Computed values

otherwise uncovered (110) surface of InAs, reaction Ga(CH3)2* → GaCH3* + CH3(g) (desorption of a radical) at a surface As atom, A = 1.57 nm² per surface cell; r²SCAN+rVV10; length of the Ga-C bond before it breaks: 1.96 Å
pristine Al(111), C atom (in C8H13Pt; bonded to 3 H and C) of the adsorbed product of the step Pt(MeCp)Me3 → Pt(MeCp)Me2* + Me*, surface concentration Γ = 0.91 nm⁻²; r²SCAN on r²SCAN+rVV10 geometries (remark: the product may have lower forms); Bader charge of C (ground state): 0.03 e
clean anatase TiO<sub>2</sub>(101), Cl atom (bonded to Mo, and to Ti of the surface; Cl-Mo 2.86 Å, Cl-surface Ti 2.39 Å) of intact adsorbed MoOCl4, surface concentration Γ = 0.86 nm⁻²; PBEsol ΔSCF on r²SCAN+rVV10 geometries (remark: not checked against measurements; partly dissociated, with a bond stretched by over 18%; at best metastable, as a reacted form is lower); core-level Cl 2p3/2 binding-energy shift (relative to Cl bonded to Mo in gaseous MoOCl4): -2.46 eV
Cu(acac) adsorbed on Al/Cu-terminated η2-CuAl(001) (axes b < c < a), acac: acetylacetonate; r²SCAN+rVV10//rev-vdW-DF2 (remark: the same calculation in rev-vdW-DF2 missed its lab check); formation energy (against Cu(s), CH4(g), H2O(g) and H2(g)): 4.07 eV
β-phase Si<sub>3</sub>N<sub>4</sub>(0001) at coverages of 6.0 NH<sub>2</sub> nm⁻² and 6.0 NH nm⁻², reaction N-H* + N-Ti(NMe2)3* → (N)2Ti(NMe2)2* + HNMe2 (later ligand exchange; following N-H* + Ti(NMe2)4 → N-Ti(NMe2)3* + HNMe2; the grafted Ti is bonded to one NH of the surface), in-plane supercell area of 1.50 nm²; r²SCAN+rVV10; H-N distance at the transition state (a bond that the reaction forms): 1.33 Å; Ti-N distance at the transition state (a bond that the reaction forms): 2.40 Å; N-H distance at the transition state (a bond that the reaction breaks): 1.25 Å; Ti-N distance at the transition state (a bond that the reaction breaks): 2.29 Å; lower bound on the transition state's imaginary frequency: 1043 cm-1
monoclinic HfO2 (P21/c), Sn on Hf's site next to interstitial Li, charge 0, spin 1/2, about C1 symmetry, nucleus: Li with 5 O at 1.84 to 2.22 Å, 1 Sn at 2.40 Å and 2 Hf at 2.66 to 2.82 Å, part of the defect, 2.4 Å from the atom with the most spin; HSE06 (remark: this charge is never the stable one); isotropic ⁷Li hyperfine coupling a: 6.99 MHz; axial ⁷Li hyperfine coupling b (A∥ = a + 2b): 1.86 MHz; quadrupole coupling eQVzz/h of ⁷Li: 0.18 MHz; net spin on the atom (in its Voronoi cell): 0.024 electrons; net s spin on the atom (in its PAW sphere): 0.001 electrons; net p spin on the atom (in its PAW sphere): 0.002 electrons
α-alumina, Zn substituting for Al paired with a missing O atom (Zn<sub>Al</sub>–v<sub>O</sub>), charge +2, spin 1/2, about C1 symmetry, nucleus: O with 3 Al at 1.87 to 2.02 Å and 1 Zn at 2.00 Å, with the most spin; PBEsol on HSE06 geometries; isotropic ¹⁷O hyperfine coupling a: -17.4 MHz; axial ¹⁷O hyperfine coupling b (A∥ = a + 2b): -25.5 MHz; quadrupole coupling eQVzz/h of ¹⁷O: -3.66 MHz; net spin on the atom (in its Voronoi cell): 0.158 electrons
CuBiP<sub>2</sub>Se<sub>6</sub> monolayer isostructural with monolayer CuInP<sub>2</sub>S<sub>6</sub>, relaxed from a polar start, dipole pointing up; r²SCAN+rVV10 (remark: not checked against measurements; another form is lower than the polar one); valence band maximum relative to the vacuum above (at 0.50 of the way from Γ to M): -5.690 eV; conduction band minimum relative to the vacuum above (at Γ): -3.988 eV